crystal; symmetry; case; method; result
(110)-oriented Pt2Ta surface; No. 139; 9.5 Å film; HSE03+SOC; work function 5.02 eV
MgPbSSe; P2/m; Te substituting for Se, 1 in 8; HSE06; "calculated widest gap near the Fermi level 1.254 eV; calculated gap between filled and empty levels 1.254 eV"